Pb₃La₆O₂ (space group I4/mmm), on the lattice of La6Sn3O2 / DFT-r2SCAN / electronic density of states near the Fermi level (within about 0.4 eV): 0.493 states/eV per atom
Sn₂Eu (space group P3̄m1) / HISS (remark: doubtful: it relaxed to a cell whose proportions differ from the given one's by over 8%) / electronic density of states near the Fermi level (within about 0.4 eV): 0.086 states/eV per atom / DOS spin polarization near EF: 30.87 % / largest local magnetic moment (spin contribution): 7.006 Bohr magnetons
Y₆Ge₂Te₃Se (space group C2) / DFT-HSE06 / electronic density of states near the Fermi level (within about 0.4 eV): 0.281 states/eV per atom / formation energy referenced to the Immm phases of Y₃GeTe₂ and Y₃GeSe₂: 10.97 meV/atom
Al₂Pd (space group Fm3̄m) / DFT-PBEsol (remark: doubtful) / electronic density of states near the Fermi level (within about 0.4 eV): 0.339 states/eV per atom
ordered Ge₀.₈Sn₀.₂ (space group C2/m) / r2SCAN+rVV10 / electronic density of states near the Fermi level (within about 0.4 eV): 0.036 states/eV per atom
V₂CoHfGe₂ (space group I4mm) / r2SCAN+rVV10 / electronic density of states near the Fermi level (within about 0.4 eV): 0.823 states/eV per atom
VSSe (space group P3m1), on the lattice of HfSSe / r2SCAN+rVV10 / electronic density of states near the Fermi level (within about 0.4 eV): 0.493 states/eV per atom / DOS spin polarization near EF: 55.24 % / largest local magnetic moment (spin contribution): 1.451 Bohr magnetons
Nb₂WTaS₈ (space group P3m1) / rVV10 / electronic density of states near the Fermi level (within about 0.4 eV): 0.540 states/eV per atom / VRH shear modulus G: 25.25 GPa / Young's modulus E in the Hill approximation: 65.67 GPa / second-order elastic constant C11: 180.9 GPa / second-order elastic constant C12: 62.05 GPa / second-order elastic constant C13: 11.31 GPa